DFT results

GGA-PBEsol gives the (010) surface of VW4Si10 (Fmmm) (7.8 Å film) a surface energy of 2.70 J/m2. MACE-MPA-0 (machine-learned potential) predicts that the (0 1 0) surface of manganese iron sulfide (MnFeS₃) (P2₁/m, monoclinic) (4.8 Å thick) has a surface energy of 0.47 J/m2. MACE-MPA-0 (machine-learned potential) predicts that the (100) surface of SrZnO2 (Pna21) (9.4 Å film) has a surface energy of 0.63 J/m2. r²SCAN gives the (1 0 0) surface of iron boride (FeB) (Cmcm, orthorhombic) (8.5 Å thick) (remark: doubtful: it includes the strain energy of another functional's geometry) a surface energy of 3.10 J/m2. PBEsol+SOC predicts that the (100) surface of TbCuSb2 (P4/nmm) (4.3 Å film) has a surface energy of 0.84 J/m2. MACE-MPA-0 (machine-learned potential) gives the (001) surface of β-OsP4 (P-1) (11.7 Å film) a surface energy of 1.53 J/m2. TM predicts that the (100) surface of IrB2 (Pmmn) (7.8 Å film) has a surface energy of 2.32 J/m2. PBEsol+U gives the (0 1 0) surface of barium calcium molybdenum oxide (Ba₂CaMoO₆) (C2/m, monoclinic) (11.7 Å thick) (remark: doubtful: it includes the strain energy of another functional's geometry) a surface energy of 0.95 J/m2. DFT-LDA predicts that the (0 0 1) surface of TiPd₄ intermetallic (I4/m, tetragonal) (7.7 Å thick) (remark: doubtful: it includes the strain energy of another functional's geometry) has a surface energy of 2.24 J/m2. r²SCAN gives Ga₅PAs₂Sb₂ (1 0 0) (I-4m2, tetragonal) (6.2 Å thick) a surface energy of 0.68 J/m2. r²SCAN+SOC predicts that the (1 1 0) surface of Pd₅Au₄Bi intermetallic (P4/mmm, tetragonal) (9.5 Å thick) (remark: doubtful: it includes the strain energy of another functional's geometry) has a surface energy of 0.96 J/m2. HISS+SOC predicts that TlCdAsBr₆ (11-20) (P312, trigonal) (10.4 Å thick) (remark: doubtful: it includes the strain energy of another functional's geometry) has a surface energy of 0.04 J/m2.